RbCdF3 (Pm-3m): theory against experiment

Shear modulus: calculated: RPBE 18.36 GPa; DFT (PBE) 22.77 GPa; SevenNet-0 (machine-learned potential) 22.15 GPa | expt.: 25.7 GPa (perovskite (cubic), 298 K, Hill average from single-crystal constants, ultrasonic pulse)
Debye temperature: calculated: RPBE 253.5 K; DFT (PBE) 280.6 K; SevenNet-0 (machine-learned potential) 276.9 K | expt.: 294.5 K (perovskite (cubic), 298 K, from elastic constants, from room-temperature elastic constants, Hill average)
Density: calculated: r2SCAN+rVV10 5 g/cm³; DFT (PBE) 4.636 g/cm³ | expt.: 4.971 g/cm³ (perovskite (cubic), 298 K, X-ray)
Bulk modulus: calculated: SevenNet-0 (machine-learned potential) 54.04 GPa; RPBE 46.78 GPa; DFT (PBE) 54.95 GPa | expt.: 61.4 GPa (cubic perovskite, 298 K, adiabatic, from single-crystal elastic constants, ultrasonic pulse)
Transverse speed of sound: calculated: SevenNet-0 (machine-learned potential) 2.189 km/s; DFT (PBE) 2.216 km/s; RPBE 2.021 km/s | expt.: 2.274 km/s (perovskite (cubic), 298 K, Hill average from single-crystal constants, ultrasonic pulse)